Simulation summary

[r2SCAN] lead hafnate [R3c]: hydrogenic acceptor binding energy = 7.75 meV, a_B* of a hydrogen-like acceptor = 14.4 angstrom, hydrogenic donor ionization energy E_D = 1.80 meV, orbit radius of a donor electron in the hydrogenic model = 64.6 angstrom, ε_static (point-charge screening) = 62.9
[r2SCAN] CaBeH4 [I41/a]: hydrogenic acceptor binding energy = 156.29 meV, a_B* of a hydrogen-like acceptor = 3.5 angstrom, hydrogenic donor ionization energy E_D = 59.78 meV, orbit radius of a donor electron in the hydrogenic model = 8.6 angstrom, ε_static (point-charge screening) = 14.2
[r2SCAN] InSn2TaO8 [C2/m]: hydrogenic acceptor binding energy = 146.04 meV, a_B* of a hydrogen-like acceptor = 3.0 angstrom, hydrogenic donor ionization energy E_D = 18.21 meV, orbit radius of a donor electron in the hydrogenic model = 22.4 angstrom, ε_static (point-charge screening) = 17.6